We ran BEEF-vdW on tetragonal FeIn3Mn2 (space group P4/mmm, No. 123) (remark: doubtful: it includes the strain energy of another functional's geometry) and found that its formation energy per atom is 0.28 eV per atom.
We ran MACE-MPA-0 (machine-learned potential) on triclinic ordered Mg0.5Cd0.5GeP1.5As0.5 (space group P1, No. 1) and found that its formation energy per atom is -0.21 eV per atom.